Calculated properties

[r²SCAN+rVV10] lone Au atom on a substrate-free pristine 1T-ZrS₂ single layer, at the relaxed adatom position (remark: the spin state depends on the k-mesh): Hirshfeld-partitioned spin magnetization on Au = 0.00 Bohr magnetons, total magnetic moment = 1 Bohr magnetons